Calculated properties

RhZn7 [Fm-3m, #225], Pt dopant on a Rh site (Pt_Rh), 1 out of 4 by HSE06 => density of states within about 0.4 eV of the Fermi level 0.257 states/eV per atom
Hg2MgBe2Se3Te2 [Cm, #8] by rSCAN => electron effective mass 0.13 m_e